Calculated properties

Crystal; Functional; Remark; Result
orthorhombic BaTiO3 (010) on a ferroelectric orthorhombic HfO2 (110) substrate; r2SCAN+rVV10; -; "W_sep 1.90 J/m^2; shortest distance across the interface 1.83 Å; interface dipole -0.0824 eV"
Co2FeAl (110) on a Mo (110) substrate; r2SCAN+rVV10; -; "W_sep 5.05 J/m^2; shortest distance across the interface 2.51 Å; contact potential difference Φ(Co2FeAl) − Φ(Mo) 0.192 eV"
C2/m Pt3Si(11-1) on Fm-3m Pd(111); r2SCAN+rVV10; -; "W_sep 3.83 J/m^2; shortest distance across the interface 2.41 Å; contact potential difference Φ(Pt3Si) − Φ(Pd) 0.103 eV"
Pt (100) on a triclinic HfZrO4 (101) [baddeleyite (-101)] substrate; r2SCAN+rVV10; this method failed a lab check: work of separation; W_sep 1.63 J/m^2
YH2 (111) on a GeS (100) substrate; r2SCAN+rVV10; this method failed a lab check: work of separation; W_sep 0.848 J/m^2
Sn (100)/Sn-terminated CaSnO3 (010) interface; r2SCAN+rVV10; this method failed a lab check: a work of adhesion's change between two substrates; "W_sep 1.06 J/m^2; work of adhesion (capped at twice the metal surface energy) 1.06 J/m^2; wetting angle θ 38.8 degrees"
Ag2SO4 (011) on an Ag3PO4 (110) substrate; r2SCAN+rVV10; -; "W_sep 0.800 J/m^2; shortest distance across the interface 2.18 Å; interface dipole -0.301 eV"
Cmc21 WP2(010) on Pm-3m PdCu3(100); r2SCAN+rVV10; -; "W_sep 2.56 J/m^2; shortest distance across the interface 2.17 Å; contact potential difference Φ(WP2) − Φ(PdCu3) 0.105 eV"
Al (111) on a SrCaGe (001) substrate; r2SCAN+rVV10; this method failed a lab check: work of separation; W_sep 1.22 J/m^2
I-42m Ag2ZnSnS4(110) on P21/c TaON(111); r2SCAN+rVV10; -; "W_sep 0.717 J/m^2; shortest distance across the interface 2.05 Å; interface dipole 0.145 eV"
δ-NbN (100) on a CaTa4O11 (10-12) substrate; r2SCAN+rVV10; this method failed a lab check: work of separation; W_sep 1.61 J/m^2
Cr2AlC (0001) on an Ag2F (10-10) substrate; r2SCAN+rVV10; -; "W_sep 2.97 J/m^2; shortest distance across the interface 1.71 Å; contact potential difference Φ(Cr2AlC) − Φ(Ag2F) -0.462 eV"
P63/mmc Cr2AlC(0001) on Pm-3n Nb3Au(111); r2SCAN+rVV10; -; "W_sep 4.74 J/m^2; shortest distance across the interface 2.52 Å; contact potential difference Φ(Cr2AlC) − Φ(Nb3Au) 0.778 eV"
F-43m HfPdSn(110) on I-42d CuGaS2(110); r2SCAN+rVV10; -; "W_sep 1.62 J/m^2; shortest distance across the interface 2.39 Å; interface dipole -0.441 eV"
ZrTe2 (0001) on a BaGeO3 (001) substrate; r2SCAN+rVV10; this method failed a lab check: work of separation; W_sep 0.306 J/m^2
CoSi (111) on a MnPS3 (001) substrate; r2SCAN+rVV10; this method failed a lab check: work of separation; W_sep 1.66 J/m^2
Mg (10-11) on a La2SiO5 (10-1) substrate; r2SCAN+rVV10; this method failed a lab check: work of separation; W_sep 0.911 J/m^2
cubic GaN (111)A on a hexagonal MoTe2 (0001) substrate, coincidence cell 2; r2SCAN+rVV10; -; "W_sep 0.530 J/m^2; shortest distance across the interface 2.04 Å; interface dipole 0.623 eV"
F-43m GaN(110) on C2/m BaBiO3(111); r2SCAN+rVV10; -; "W_sep 1.56 J/m^2; shortest distance across the interface 1.89 Å; interface dipole 1.34 eV"
BaO (100) on a Nd2O3 (0001) substrate; r2SCAN+rVV10; -; "W_sep 0.670 J/m^2; shortest distance across the interface 2.32 Å; interface dipole -1.66 eV"
Cmcm YGe3(021) on F-43m SiGe(110); r2SCAN+rVV10; this method failed a lab check: work of separation; W_sep 1.77 J/m^2
Pm-3m ErMg(100) on Pm-3m SrZrO3(100); r2SCAN+rVV10; this method failed a lab check: work of separation; W_sep 1.80 J/m^2
Ac (110) on a cubic SrZrO3 (100) substrate, coincidence cell 4; r2SCAN+rVV10; this method failed a lab check: work of separation; W_sep 1.45 J/m^2
TiAl3 (112) on a La2Zr2O7 (110) substrate; r2SCAN+rVV10; this method failed a lab check: work of separation; W_sep 0.847 J/m^2